Task: estimate the vdW-DF2 result for a V_Ca^0 center in CaYRhPd (space group F-43m, no. 216) (32 atoms/cell).
Answer: DOS near EF (about ±0.4 eV) 0.484 states/eV per atom

Task: estimate the r2SCAN result for a V_O^0 center (site 2 of 3) in SrPbHf2O6 (space group Imm2, no. 44) (30 atoms/cell).
Answer: calculated maximum gap around the Fermi energy 1.837 eV and calculated HOMO-LUMO energy gap ΔEHL 1.290 eV

Task: estimate the HSE06 result for Y2FeCo3(10-10) surface (space group P6_3/mmc, no. 194) (4.4 Å thick) (remark: doubtful: the cells may be in different spin or electronic states, so their differences needn't come from the stated change).
Answer: work function 2.8 eV

Q: What does PET-OMat-S (machine-learned potential) give for a V_Mg^0 center (next to 7 Mg and 3 Pd) in SrMg9Pd3 (space group P-1, no. 2) (relative to the pure elements, supercell of 26 atoms)?
A: The formation enthalpy is 1.0 eV.

Task: estimate the HSE06 result for MnFeAl2(100) surface (space group I-4m2, no. 119) (7.2 Å thick).
Answer: calculated E_gap 0.0 eV

Task: estimate the HSE12s result for the (110) surface of Pd2AgGa (space group P4/mmm) (6.2 Å film) (remark: doubtful).
Answer: DOS near EF (about ±0.2 eV) 0.241 states/eV per atom

Task: estimate the HSE06 result for a Mo_Al center in gamma-titanium monoaluminide (space group P4/mmm, no. 123) (1 out of 16).
Answer: energy of substitution 0.9 eV

Task: estimate the PBEsol result for a (010) thin film of Mg2NiGa3 (≈8-Å-thick layer with the outermost Mg substituted by Li, indices in the ordered crystal's lattice basis) (remark: doubtful).
Answer: DOS near EF (about ±0.2 eV) 0.380 states/eV per atom

Q: What does HSE06 give for Cd substituting for Bi (site 2 of 4) in a sheet of Bi4Sb2S2Te7 (12.5% Cd)?
A: The calculated HOMO-LUMO energy gap ΔEHL is 0.000 eV.

Q: What does PET-OMat-S (machine-learned potential) give for Sr2Pb4Te3Se3 (space group C2/m, no. 12)?
A: The bulk modulus B is 39 GPa.

Q: What does GAM give for a V_Ga^0 center (site 3 of 4) in InGa4NAs4 (space group Cm, no. 8) (relative to the pure elements, supercell of 30 atoms) (remark: doubtful: it includes the strain energy of another functional's geometry)?
A: The formation enthalpy is 2.4 eV.

Task: estimate the LAK result for a (110)-oriented surface of AlNbO4 (aluminum orthoniobate) (space group C2/c, no. 15) (8.6 Å thick).
Answer: ionisation energy 6.6 eV

Q: What does AM05 give for a Pt_Ni center (site 1 of 3) in parkerite-type Ni3Bi2Se2 (1 out of 12) (remark: doubtful: it includes the strain energy of another functional's geometry)?
A: The energy of substitution is -0.1 eV.

Q: What does HSE12s give for a V_Cu^0 center in ZrNiCuZn (space group F-43m, no. 216) (32 atoms/cell)?
A: The DOS near EF (about ±0.4 eV) is 0.613 states/eV per atom.

Task: estimate the optB88-vdW result for the (010) surface of SrScCuTe3 (space group P21/m) (10.5 Å film).
Answer: electron affinity χ 3.9 eV

Q: What does PET-MAD-S 1.6+D3(BJ) (machine-learned potential) give for Y2CBrCl (space group P1, no. 1)?
A: The bulk modulus B is 35 GPa.

Task: estimate the r2SCAN result for HfZr5C2P2 (space group Amm2).
Answer: DOS near EF (about ±0.4 eV) 0.412 states/eV per atom and energy of mixing ΔE_mix (reference states: Zr3CP and Hf3CP, both in space group Cmcm) -5.583 meV atom⁻¹

Q: What does PBEsol give for the (001) surface of Ir2Si (space group Pnma) (15.3 Å film)?
A: The DOS near EF (about ±0.2 eV) is 0.555 states/eV per atom.

Task: estimate the r2SCAN result for the (110) surface of CaZn3Ge2 (space group C2/m) (7.8 Å film).
Answer: surface energy γ 0.7 J m-2

Q: What does r2SCAN+rVV10 give for a Zr_i^0 center in Ba3ZrTi2O9 (space group Amm2, no. 38) (30 atoms/cell) (remark: doubtful: the moment doesn't fit the electron count, so bands are partly filled on this k-mesh)?
A: The cell spin magnetic moment is 1.875 Bohr magnetons and the largest atomic spin magnetic moment is 0.410 Bohr magnetons.

Task: estimate the EAM (force field) result for Fe2Pd5 (space group C2/c, no. 15).
Answer: Hill shear modulus 50.70 GPa, polycrystalline Young's modulus (Hill) 139.4 GPa, Poisson's ratio (Hill) 0.375, longitudinal sound velocity vl (polycrystalline) 4.819 km/s, polycrystalline transverse sound velocity 2.154 km/s and θD from elastic constants 300.4 K

Q: What does optPBE-vdW give for TaNb2W3(110) surface (space group P4/mmm, no. 123) (9.1 Å thick)?
A: The DOS near EF (about ±0.2 eV) is 0.810 states/eV per atom.

Task: estimate the HSE06 result for Na3LiO4 (space group Cm, no. 8) (remark: doubtful: the cell and its end members may not have kept one structure).
Answer: energy of mixing ΔE_mix (reference states: LiO and NaO, both in space group C2/m) 41.91 meV atom⁻¹

Q: What does BEEF-vdW give for a Se_B center in alpha-molybdenum diboride (space group P6/mmm, no. 191) (1 out of 16)?
A: The energy of substitution is 5.9 eV.